Calculated properties

CH3CH2I adsorbed on Ru(0001) precovered with 1.3 hfac per nm², 1.59 nm² cell, hfac: hexafluoroacetylacetonate by rev-vdW-DF2 => shortest bond from adsorbate I to surface Ru 2.70 Å, C-H bond length within the adsorbate 1.10 Å, C-C bond length within the adsorbate 1.50 Å, C-I bond length within the adsorbate 2.27 Å